First-principles data

When Ni5Sb2 (space group C2/m) is calculated with r2SCAN, the mean Bader charge on nickel atoms is -0.10 e and the mean Bader charge on antimony atoms is 0.24 e.
We ran r2SCAN+rVV10 on Cm2Br5 (space group P21/m) and found that its number of electrons in occupied 6d states per curium atom is 2.0, its number of electrons in occupied 5f states per curium atom is 7.1, its mean energy of filled Cm 5f states referenced to the top of the valence band is -4.59 eV, its Br 4p electron count per atom (filled states) is 5.3 and its centre of gravity of the occupied Br 4p states with respect to the top of the valence band is -4.56 eV.
We ran r2SCAN+rVV10 on BaS2F10 (space group C2/c) and found that its elastic constant C44 is 12.9 GPa, its elastic constant C55 is 9.3 GPa, its elastic constant C66 is 5.2 GPa, its elastic constant C15 is -0.5 GPa, its elastic constant C25 is -0.2 GPa and its elastic constant C35 is 0.4 GPa.
When the 121Sb Mössbauer parameters of SnK2Sb2Se6 (space group P-3) is calculated with r2SCAN+rVV10, the isomer shift (IS) at the Sb site relative to InSb is -4.11 mm/s, the signed quadrupole coupling constant (QCC) of Sb is 10.23 mm/s, the principal component of the electric field gradient at the antimony site is -23.3 ×10²¹ V/m² and the η of the EFG at Sb is 0.00.